First-principles data

crystal	space group	method	B0 [GPa]
CdBe₈Ni₁₂KAs₄	Pmmm, No. 47	r2SCAN meta-GGA	92
Cr₃BO₆	Pnma, No. 62	r2SCAN meta-GGA	220
Cd₂Tl₆Br₃Cl₇	Pm, No. 6	r2SCAN+rVV10	25
K2Ba6CuTa3Nb6O30	P2/m	r2SCAN meta-GGA	86